Simulation summary

With r²SCAN, we obtain for an O atom (bonded to 4 In; 2.94 Å from the defect) (the lower in shift of 2 such) at an O vacancy holding two H (charge 0; as two H on metals; the missing O was bonded to 4 In; nearest metals In at 2.2 Å, In at 2.2 Å, In at 2.2 Å, In at 2.4 Å and In at 3.7 Å) in a-In-Ga-O (cation ratio In:Ga = 3:1) (remark: not checked against measurements; a learned potential made the glass; with the core hole its sign may differ) an initial-state O 1s core-level shift (CLS) from the mean O binding energy in the defect-free film of -0.18 eV and an initial-state chemical shift of the O 1s XPS binding energy from the same atom's defect-free value of 0.08 eV.

With G0W0@ωB97X-D3(BJ)//ωB97X-D3(BJ), we obtain for gaseous SiCl2(SMe2) (name: dichloro(dimethyl sulfide)silicon) a binding energy of occupied level 1 counted down from the HOMO, degenerate levels counted once of 8.5 eV, a binding energy of occupied level 2 counted down from the HOMO, degenerate levels counted once of 10.7 eV, a binding energy of occupied level 3 counted down from the HOMO, degenerate levels counted once of 10.8 eV, a binding energy of occupied level 4 counted down from the HOMO, degenerate levels counted once of 11.3 eV, a binding energy of occupied level 5 counted down from the HOMO, degenerate levels counted once of 11.8 eV and a binding energy of occupied level 6 counted down from the HOMO, degenerate levels counted once of 12.1 eV.

With r2SCAN-D4/SMD//B3LYP-D4, we obtain for Ge-Si bond oxidation by H₂O₂ + F⁻ (aqueous, SiGe cluster model Ge(OH)₃-SiH₃) (3 further explicit waters, etchant at 1 mol/L, its parts already together, multistep oxidation) (remark: this method missed its lab check) a ΔG_IM3 relative to the separated reactants, broken bond left unreplaced, 25 °C of -36.3 kJ mol⁻¹, a relative Gibbs energy of TS4 (Si-F bond breaking, 25 °C, separated reactants set to zero) of 15.6 kJ mol⁻¹, a Gibbs energy of the fourth intermediate relative to the separated reactants (with the bond broken and nothing in its place, 25 °C) of -11.0 kJ/mol, a Gibbs energy of the fifth transition state relative to the separated reactants (Ge-O forms, O-O breaks and H transfer, 25 °C) of 5.0 kJ/mol and a ΔG of the product complex vs. separated reactants (25 °C) of -446.2 kJ mol⁻¹.

With HSE06-D3//r2SCAN+rVV10, we obtain for HNMe2 adsorbed on GaAs(100)-(2×2), ending in As dimers with one H each (coverage 0.78 per nm², intact) (remark: not checked against measurements) an E_slab+ads − E_slab − E_ads,free of -0.58 eV.

Calculations on a surface Ti atom (bonded to 5 O, and to N of the adsorbate; 0.9 Å below the adsorbate-free surface's top heavy atom) beside reacted Hf(NMe2)4 (split into C6H18HfN3 (on O and Ti) and C2H6N (on Ti)) on pristine rutile TiO₂(110) (coverage 0.87 per nm²) with r2SCAN ΔSCF on r2SCAN+rVV10 geometries (remark: its lab check passed, but had no case like this; its calibration, in a metal, may not carry over; other products may be lower; less sure, as electrons probably drifted into a level that the hole pulls down; less sure for a transition metal in a compound) yield a Ti 2p3/2 core-level binding energy (CLBE, from the surface's pre-adsorption vacuum level, aligned to one measured peak) of 463.37 eV.

With r2SCAN-D4/SMD//B3LYP-D4, we obtain for the Si(OH)₃-OGe(OH)₃ + H₂PO₄⁻ reaction (aqueous, Si-O cleavage, SiGe oxide cluster model) (3 further explicit waters, etchant at 1 mol/L, associative path) (remark: this method missed its lab check) a free energy of the pre-reaction complex with respect to the isolated reactants at 25 °C of -18.9 kJ mol⁻¹, a ΔG of TS1 for Si-O bond formation at 25 °C with respect to the separate reactants of 19.4 kJ mol⁻¹, a free energy ΔG of the reaction intermediate referenced to infinitely separated reactants (adduct, 25 °C) of 10.9 kJ mol⁻¹, a ΔG‡ of TS2 (Si–O scission with 2 H transfers, 25 °C) measured from the separated reactants of 38.1 kJ mol⁻¹ and a ΔG of the product complex vs. separated reactants (25 °C) of -11.5 kJ mol⁻¹.

Calculations on the reaction HCOOH* → HCOO* + H* on Mo(321) precovered with 3.6 N(CH3)2 per nm² (1.11 nm² cell) with r2SCAN+rVV10//rev-vdW-DF2 (remark: not checked against measurements) yield a reaction energy with each species adsorbed separately of -1.59 eV.

Calculations on the reaction CH3CH2OH* → CH3CH2O* + H* on Ru(0001) precovered with 1.9 chd per nm² (1.59 nm² cell, chd: 1,3-cyclohexadiene) with harmonic transition-state theory on r2SCAN+rVV10//rev-vdW-DF2 (remark: the same calculation in rev-vdW-DF2 missed its lab check on clean surfaces' barriers; any barrier to entering the layer is left out) yield a decadic logarithm of the reactive sticking coefficient at 300 °C in the absence of blocking by the layer of -1.7.

Calculations on Ge substituting for Ga, with H added, near the a-HfO₂/a-InGaZnO₄ interface (2.9 Å into the amorphous InGaZnO4 from interface 1) with HSE06 (remark: one site in one model) yield a net magnetic moment (spin only) in charge state 0 of 0.00 μ_B.

Calculations on the band of the rock of CH3 bonded to C (mixed with the C-C stretch of CH3 bonded to C; the 2nd highest in wavenumber of 3 such; 2 modes per cell) at the reacting site after the step O-HfCl3* + iPrOH → O-HfCl2(OiPr)* + HCl (earlier: HfCl4 binds at O-H and loses Cl as HCl) on α-cristobalite SiO2(101) with 4.9 single silanols per nm² (1.6 nm² cell) with PBEsol (remark: not checked against measurements; another conformer than in r2SCAN+rVV10; the product may have lower forms) yield an IR intensity per cell with the field normal to the surface of 0.1 km/mol.

Calculations on an O atom (bonded to 3 Ga at 1.83 to 1.94 Å) in amorphous 1:4:1 indium-gallium-zinc oxide (defect-free, quenched sample 6) with LAK on r2SCAN geometries (remark: such values missed their lab check; a learned potential made the glass) yield a ¹⁷O quadrupole coupling constant (C_Q) of 5.31 MHz.

With r2SCAN+rVV10, we obtain for parallel-stacked bilayer MoGe₂N₄ (AbBcBbA BcCaCcB) (sites lettered from the bottom, anions in capitals) (remark: not checked against measurements) an E_VBM(Γ) − E_vac (top side) of -5.427 eV, a layer 1 character of the valence-band maximum (bottom layer = 1) of 76 %, a layer 2 character of the valence-band maximum (bottom layer = 1) of 24 %, a K-valley conduction band edge Ec relative to the vacuum level on the upper side of -4.497 eV, a layer 1 contribution to the CBM (layers counted from the bottom) of 0.00 % and a layer 2 contribution to the CBM (layers counted from the bottom) of 100 %.

With HSE06, we obtain for vanadium replacing Si paired with Mg replacing Si in 4H-silicon carbide in P6₃mc (4H polytype, charge -2, spin 1/2, on the quasi-cubic site of Si and the quasi-cubic site of Si, about C1 symmetry, nucleus: Si with 4 C at 1.82 to 1.90 Å, 3.05 Å from the atom with the most spin) (remark: the isotropic part lacks core polarization) a ²⁹Si principal hyperfine coupling constant (smallest in magnitude) of -27.0 MHz, a middle principal silicon-29 HFC value by magnitude of -27.4 MHz and a ²⁹Si principal hyperfine coupling constant of largest magnitude of -31.3 MHz.

Calculations on the etch step *GaF + *NH + HCl(g) → *GaF-Cl + *NH-H (HCl splitting its H-Cl bond over GaF and NH) on GaN(10-10) surface with one terminal Ga-F bond per top-layer Ga and one terminal N-H bond per top-layer N (0.99 nm² cell) with RPBE//r2SCAN+rVV10 (remark: not checked against measurements) yield an energy of adsorption before reaction (negative = favourable) of -0.03 eV and an E(product) − E(separated reactants) of 1.68 eV.

With r2SCAN ΔSCF, we obtain for an O atom (bonded to 2 Zr at 1.99 to 2.18 Å and 1 La at 2.19 Å; bonded to the added La; 2.6 Å into the monoclinic ZrO2(010) from the electrode's outer plane) at La on Ti's site (0.6 Å outside the electrode's outer plane) in a stack of monoclinic ZrO2(010) between TiN(001) electrodes with 5.5 more O per nm² (remark: atoms' shifts narrowly missed their lab check; one small model of the interface; the oxide's binding energies are probably too high) a Fermi-level-referenced O 1s binding energy (calibrated with one measured line) of 529.81 eV.

With r²SCAN, we obtain for a Si3≡C• dangling bond near the SiO₂/4H-SiC polar-face interfaces, model 2 (0.8 Å into the 4H-SiC from interface 2, the C face, (000-1), of 4H-SiC against SiO2, total charge 0, reaction: C• + H2 → C-H + H) (remark: one path at one site in one model; the same calculation in HSE06 missed its lab check) a barrier height for the reverse reaction of 0.12 eV.

With DD-PBE0 on HSE06 geometries, we obtain for the V_O-Nb_Hf complex in monoclinic hafnium oxide in P2₁/c (charge +2, spin 1/2, on the O site with 3 Hf at a mean 2.08 Å, about C1 symmetry, nucleus: Nb with 6 O at 1.92 to 2.24 Å, part of the defect and with the most spin) (remark: transition-metal guests' couplings missed their lab check; the orbital term is left out, and may be large) an axial part (A∥ − A_iso)/2 of the niobium-93 hyperfine tensor of 58.1 MHz.

Calculations on an O atom (bonded to 2 In and 1 Zn; 2.91 Å from the defect) at an O vacancy (charge 0; the missing O was bonded to 3 In; nearest metals In at 1.7 Å, In at 1.9 Å, In at 2.0 Å, In at 3.6 Å and Zn at 3.7 Å) in amorphous In-Ga-Zn oxide (In:Ga:Zn = 3:1:1) with LAK on r2SCAN geometries (remark: such values missed their lab check; a learned potential made the glass) yield a ¹⁷O quadrupole coupling constant (C_Q) of -4.62 MHz.

With rev-vdW-DF2, we obtain for the reaction Zr(N(CH3)2)* → Zr* + N(CH3)2* on Al-terminated D023-ZrAl3(110) (remark: this method missed its lab check; the barrier may be too low, as DFT didn't follow the whole path; an earlier saddle may be higher) a forward activation barrier from the adsorbed reactant of 0.97 eV.

Calculations on the reaction Me* + H* → CH4 (ligand's removal by adsorbed hydrogen; following CH4 → Me* + H*) on Cu(111) surface, no adsorbates or surface termination groups (0.88 nm² cell) with rev-vdW-DF2//r2SCAN+rVV10 (remark: not checked against measurements) yield an overall reaction energy, products separated of -0.66 eV, a ΔEr to the adsorbed product state, prior to desorption of -0.76 eV and a product desorption energy of 0.10 eV.

Calculations on the Sc_Ti-Na_Sr complex in tetragonal strontium titanate (charge -1, spin 1/2, about C1 symmetry, nucleus: Sr with 12 O at 2.63 to 2.88 Å, 2.87 Å from the atom with the most spin) with DD-PBE0 on HSE06 geometries (remark: this charge is never the stable one; some of the distortion may be the host's own; the isotropic part lacks core polarization) yield a strontium-87 Fermi-contact hyperfine coupling of 2.98 MHz and a ⁸⁷Sr anisotropic hyperfine coupling b (A∥ = a + 2b) of -0.16 MHz.

With r2SCAN+rVV10 + transition-state theory with a kT/h prefactor, we obtain for a Si dangling-bond defect (nearest neighbors: two O, one Si) near the Si₀.₇₅Ge₀.₂₅(110)/SiO₂ interface with the Si₀.₇₅Ge₀.₂₅ epitaxially strained to Si (1.4 Å into the amorphous SiO2 from interface 1, total charge 0, reaction: Si• + H2S → Si-SH + H) (remark: one path at one site in one model; the bonds that change differ from those named; the released atom ends up bonded, not free; may include a change elsewhere in the stack; not checked against measurements) a log10(k_reverse [s⁻¹]) at 125 °C, incl. ZPE of -5.2 and a log10(k_reverse [s⁻¹]) at 400 °C, incl. ZPE of 2.4.

Calculations on polar o-ZrO₂ co-doped on the cation sublattice with Zn (6.25%) and Mo (6.25%) (stress-free, one quasi-random Zr28Zn2Mo2O64 cell, uniform polarization reversal through the tetragonal structure) with PBEsol (remark: the same calculation in r2SCAN+rVV10 missed its lab check; probably an upper bound; the tetragonal structure is distorted; real films switch at far lower fields) yield an Ec,int from the path's maximum slope, forward direction of 6.5 MV/cm and a backward intrinsic coercive field (maximum-slope estimate from the switching path) of 6.2 MV/cm.

With HSE06 on r2SCAN geometries, we obtain for an O atom (bonded to 1 Ga and 2 Zn; 2.73 Å from the defect) at interstitial H (charge -1; as H on metal; nearest metals Zn at 1.7 Å, Ga at 1.9 Å, Zn at 2.1 Å, Ga at 2.4 Å and Zn at 2.9 Å) in amorphous 1:3:6 indium-gallium-zinc oxide (remark: such values missed their lab check; a learned potential made the glass; usually not the lowest form at this charge) a ¹⁷O quadrupole coupling constant (C_Q) of 4.93 MHz.